Simulation summary

| Formula | Space group | Functional | ΔH_f [eV/atom] |
|---|---|---|---|
| tetragonal GeMoO₄ | I4₁md | GGA-PBEsol | -1.8 |